A neutral B-site vacancy (site 3 of 3) in B₃TaTi [Cmcm, #63] (cell size N_atoms = 50) was studied in hybrid DFT (HSE06), where its density of states within about 0.4 eV of the Fermi energy equals 0.146 states/eV per atom.
An ultrathin sheet of NbSeTi [P4/nmm, #129] (1-layer-thick film) was studied in HSE06+D3(BJ), where its density of states within about 0.2 eV of the Fermi energy equals 0.435 states/eV per atom.
A neutral Mo-site vacancy (next to 6 S) in Mo₂S₅Te₃V₂ [P3m1, #156] (36-atom supercell, referenced to the pure elements) was studied in r²SCAN+rVV10, where its E_f equals 5.64 eV.
the (010) AlIn₂NP₂ surface [Imm2, #44] (thickness t = 9.8 Å) was studied in hybrid DFT (HSE06), where its surface energy σ equals 0.84 J m⁻².